We ran r²SCAN+rVV10 on the (10-1) surface of Ge5Te7 in C2/m (remark: perhaps lowered by a distortion) and found that its surface energy is 0.26 J/m2. We ran r2SCAN meta-GGA on the (111) surface of Ir3Th in Pm-3m and found that its surface energy is 1.93 J/m2. We ran DFT-LDA on the (20-21) surface of titanium aluminium carbide 312 MAX phase and found that its surface energy is 2.54 J/m2. We ran r2SCAN meta-GGA on the (210) surface of AlMgSi in Pnma and found that its surface energy is 0.70 J/m2. When the (201) surface of Al2LaPd2 in P4/nmm is calculated with r2SCAN meta-GGA, the surface energy is 1.32 J/m2. We ran r2SCAN meta-GGA on the (10-10) surface of Zr5BSb3 in P63/mcm and found that its surface energy is 1.19 J/m2. When the (11-1) surface of Au3BN20O56 in P-1 is calculated with r²SCAN+rVV10 (remark: perhaps lowered by a distortion), the surface energy is 0.17 J/m2. We ran r2SCAN meta-GGA on the (0001) surface of Nb7Co6 in R-3m and found that its surface energy is 2.50 J/m2. When the (10-17) surface of Au7Ge2K4 in R-3m is calculated with r2SCAN meta-GGA, the surface energy is 0.50 J/m2. When the (001) surface of GeHf3 in P42/n is calculated with r²SCAN+rVV10, the surface energy is 2.22 J/m2. We ran r²SCAN+rVV10 on the (100) surface of lead(II) titanate in Amm2 and found that its surface energy is 1.07 J/m2. We ran r2SCAN meta-GGA on the (102) surface of Au3Ca5 in I4/mcm and found that its surface energy is 0.63 J/m2. When the (11-23) surface of PdS32Ti15 in R3m is calculated with r2SCAN meta-GGA (remark: may be polar), the surface energy is 0.66 J/m2. We ran r2SCAN meta-GGA on the (10-1) surface of Ta2N3 in P21/m and found that its surface energy is 1.18 J/m2. We ran r2SCAN meta-GGA on the (101) surface of NbPt3Ta2 in Pmma and found that its surface energy is 2.51 J/m2. We ran r2SCAN meta-GGA on the (010) surface of Ir7MoN16 in P1 and found that its surface energy is 1.56 J/m2. We ran r2SCAN meta-GGA on the (20-1) surface of Hf3NZr in Cm and found that its surface energy is 1.93 J/m2. When the (001) surface of Rb2WSe4 in Pnma is calculated with r²SCAN+rVV10, the surface energy is 0.19 J/m2. We ran r2SCAN meta-GGA on the (100) surface of Al2Co in Fd-3m (treated as non-magnetic) and found that its surface energy is 1.90 J/m2. We ran r2SCAN meta-GGA on the (110) surface of BiCsHg2 in Pnma and found that its surface energy is 0.13 J/m2. When the (021) surface of La2O5Zn2 in C2/c is calculated with r2SCAN meta-GGA, the surface energy is 0.87 J/m2. When the (101) surface of LaZn2PN4 in I-42m is calculated with r2SCAN meta-GGA (remark: may be polar), the surface energy is 2.20 J/m2. We ran r2SCAN meta-GGA on the (1-11) surface of Hf15RuO32 in P1 (remark: may be polar) and found that its surface energy is 1.57 J/m2. When the (111) surface of NbRe in Cmmm is calculated with r2SCAN meta-GGA, the surface energy is 2.95 J/m2. We ran r2SCAN meta-GGA on the (101) surface of potassium metaarsenate in P-1 and found that its surface energy is 0.23 J/m2. We ran r2SCAN meta-GGA on the (401) surface of I5PSr4 in C2/m (remark: may be polar) and found that its surface energy is 0.21 J/m2. We ran r2SCAN meta-GGA on the (113) surface of CaCu2Sn2 in P4/nmm and found that its surface energy is 0.88 J/m2. When the (2-1-16) surface of Hf3ZrO in R3 is calculated with r2SCAN meta-GGA, the surface energy is 2.01 J/m2. When the (010) surface of NaHf4N5 in Immm is calculated with r2SCAN meta-GGA, the surface energy is 1.27 J/m2. We ran r2SCAN meta-GGA on the (103) surface of SbAsSe3 in Pnma and found that its surface energy is 0.13 J/m2. We ran r2SCAN meta-GGA on the (110) surface of GaPtZr4 in I422 and found that its surface energy is 1.88 J/m2. We ran r²SCAN+U on the (110) surface of MoO(PO4) in Cc (remark: may be polar) and found that its surface energy is 0.61 J/m2.